Computed values

## gaseous RuCpEt(CO)2, name: dicarbonyl(cyclopentadienyl)(ethyl)ruthenium
ωB97X-D3(BJ) results
zero-point energy: 4.609 eV